Calculated properties

According to r²SCAN+rVV10, SrAgSCl (R-3m) has an average QTAIM charge of Ag of 0.35 e, an average QTAIM charge of Sr of 1.57 e, an average QTAIM charge of S of -1.11 e and an average QTAIM charge of Cl of -0.81 e.

At the r2SCAN level, La4CuN (Pmmn) shows a resistivity–mean free path product along the worst axis of 31.3 ×10⁻¹⁶ Ω m².

At the r2SCAN level, LuCrOS2 (C2/m) shows a magnetization of 0.46 T.

At the r2SCAN level, Mg2RhAu3 (Pm) shows a D(E_F) of 0.43 per eV per atom.

According to r2SCAN, Y6AuSe3S2 (C2/m) has an occupied S 3p band centre relative to E_F of -5.27 eV.

At the r2SCAN level, RhTaO4 (I4_1md) shows a stiffness matrix element C11 of 518 GPa, a stiffness matrix element C12 of 31.7 GPa, a stiffness matrix element C13 of 190 GPa, a stiffness matrix element C33 of 385 GPa, a stiffness matrix element C44 of 98.0 GPa and a stiffness matrix element C66 of 31.9 GPa.

According to HSE06, Np(SO4)2 (C2/m) has a calculated smallest direct band-gap energy E_g,dir of 3.35 eV.

According to r2SCAN, Mg5Al (P1) has an average QTAIM charge of Al of -2.51 e.